crystal & space group & system & method & result & measured \\
\hline
MgTe & Pm3̄n, cubic & - & HSE06 & theoretical band gap 3.01 eV & MgTe (phase not stated): band gap = 3.49 eV \\
BaHgSe2 & Pca21 & neutral Hg vacancy, Hg-rich & r2SCAN+rVV10 & energy of formation 1.82 eV & - \\
RhCuAl₂(211) slab & Fm3̄m, cubic & - & r2SCAN & γ_surf 1.77 J/m² & - \\
MnTiV₄O₁₄ & P1̄, triclinic & - & r2SCAN+U & theoretical density 2.76 g cm⁻³; E_hull (compound itself excluded from the hull) 8 meV per atom & - \\
Ca₅Zn₇Mo₆O₃₀ & P1̄, triclinic & - & HSE06 & theoretical band gap 4.09 eV & - \\
Sc₂PN & P6₃/mmc, hexagonal & - & r2SCAN & shear modulus of elasticity 85 GPa; Young's modulus E 212 GPa & - \\
Sn3GeSe4 & Pmc21 & - & HSE06 & theoretical smallest direct gap 1.40 eV; bandgap calculated with spin–orbit coupling (SOC) 1.09 eV & - \\
Cs3Na2Ti8O18 & Pm & - & r2SCAN & E_hull (compound itself excluded from the hull) 32 meV per atom; DOS(EF) 0.11 per eV per atom & - \\
SrSeO3 & P21/c & (10-1) surface & band alignment in G0W0 (on r2SCAN's bands) & G₀W₀ ionization energy (IE) of the lowest-energy facet 7.67 eV; EA (G0W0, most stable surface) 0.49 eV & - \\
SnSiI₈ & P2₁3, cubic & - & HSE06 & theoretical smallest direct gap 2.87 eV & - \\
Na₂MgRuH₆ & Fm3̄m, cubic & - & r2SCAN & theoretical density 3.09 g cm⁻³; E_hull (compound itself excluded from the hull) 61 meV per atom; atomisation energy per atom 2.73 eV per atom & - \\
Pb₃CuSiSe₄Br₃ & P6₃, hexagonal & - & r2SCAN & formation enthalpy -0.71 eV per atom & - \\
AlGeSbO₆ & P4₂nm, tetragonal & - & r2SCAN+rVV10 & magnetic moment per atom 0.00 μB per atom & - \\
K₂SnTe₅ & I4/mcm, tetragonal & elements: metals & r2SCAN+rVV10 & energy cost of the most favourable interchange of two atoms of different species 1.33 eV & - \\
Hf₃ZrC₄ & Pm3̄m, cubic & - & r2SCAN & average volume per atom 12.6 Å^3/atom & - \\
Cs3Rb2AgP2 & P63/mmc & - & r2SCAN+rVV10 & theoretical density 4.01 g cm⁻³; E_hull (compound itself excluded from the hull) 13 meV per atom; atomisation energy per atom 2.15 eV per atom & - \\
calcite-type SrCO₃ & - & - & HSE06 & theoretical band gap 6.50 eV & - \\
HfSn2O6 & Cmmm & - & r2SCAN & theoretical band gap 2.34 eV & - \\
kotoite (Mg₃(BO₃)₂) & - & (011)-oriented surface & r2SCAN & γ_surf 0.92 J/m² & - \\
MgTa₁₀O₂₆ & Pc, monoclinic & - & r2SCAN & magnetic moment per atom 0.00 μB per atom & - \\
Ag2GeBr4 & Cm & - & derived from a search for surface states (r2SCAN) & surface-to-bulk band gap ratio (semilocal DFT) 94 % & - \\
Li₂SrSiO₄ & Ama2, orthorhombic & - & r2SCAN & formation enthalpy -2.88 eV per atom & - \\
LiCu₅P₂S₈(012) slab & Pm, monoclinic & - & r2SCAN & γ_surf 0.30 J/m² & - \\
Li₃₁ZnO(CN₂)₁₅(OH) & Cm, monoclinic & - & r2SCAN+rVV10 & shear modulus of elasticity 14 GPa; Young's modulus E 39 GPa & - \\
YPt₄Au₄ & I4/mmm, tetragonal & - & r2SCAN & compression modulus 177 GPa & - \\
In32Sn2Bi30O & Pm & - & r2SCAN+rVV10 & compression modulus 35 GPa & - \\
Mo₂RuB₂(211) slab & P4/mbm, tetragonal & - & r2SCAN & γ_surf 2.65 J/m² & - \\
Ni₂Pt₇(0001) slab & P3̄1m, trigonal & - & RPBE & RPBE-calculated hydrogen adsorption energy ΔE_H* -0.11 eV & - \\
Heusler LiIrGa₂(110) slab & - & - & r2SCAN & adsorption energy of intact H₂ (r²SCAN) -0.06 eV & - \\
ErY₂CuO₆(101̄) slab & C2/m, monoclinic & - & r2SCAN & γ_surf 1.14 J/m² & - \\
SiC & P6₃, hexagonal & - & r2SCAN & CBM effective mass 0.41 m₀ & SiC (alpha, wurtzite, P63mc): electron mass = 0.6 m_e (300 K) \\
CdMn₃Si₂O₈ & Pmn2₁, orthorhombic & - & r2SCAN+U & shear modulus of elasticity 49 GPa; Young's modulus E 129 GPa & - \\